Calculated properties

Formula, Case, Theory, Remark, net atomic charge on the attacked Zn (Bader) [e], Partial charge (Bader) on the leaving O [e], net Bader charge on the reacting molecule's N [e], Bader charge on the transferred H atom [e]
amorphous-phase Zn₂SiO₄, "reaction Zn-O + NH3 → Zn-NH2 + H-O of one molecule with one Zn-O bond, at one 1.94 Å bond picked as typical, with the attacked Zn bonded to 4 O, and the leaving O to 1 Si and 2 Zn at angles of 106° and 113° to the bond, with the molecule beside it, before it reacts", r²SCAN+rVV10, a learned potential made the glass; other bonds change too, 1.33, -1.47, -1.30, 0.43
amorphous-phase ZnSnO₃, "reaction Zn-O + NH3 → Zn-NH2 + H-O of one molecule with one Zn-O bond, at one 1.92 Å bond picked for a low transition state, with the attacked Zn bonded to 4 O, and the leaving O to 2 Zn and 1 Sn at angles of 123° and 125° to the bond, at the transition state", r²SCAN+rVV10, a learned potential made the glass; other bonds change too; the attacked bond doesn't fully break, 1.30, -1.28, -1.44, 0.59